Task: estimate the LDA result for Mo2S3Se in P-3m1, #164 (+3% biaxial strain in the (0001) plane) (remark: doubtful: the gap is so narrow that the bands may be inverted).
Answer: hole effective mass (harmonic mean over directions) 0.627 m₀

Q: What does r2SCAN+rVV10 give for rock-salt AgCl in Fm-3m, #225?
A: The hole effective mass (harmonic mean over directions) is 0.686 m₀.